formula, case, functional, remark, energy of the parent bulk crystal relative to the bulk monoclinic (P21/c) phase [meV per cation]
"free-standing HfO2 slab (parent phase: polar orthorhombic Pca21, orientation: (101), cation layers: 8)", "polar axis [001], adsorbed species: OH⁻ (positive face) and H⁺ (negative face), 2 each per 36 Å²", r2SCAN+rVV10, not checked against measurements, 44.8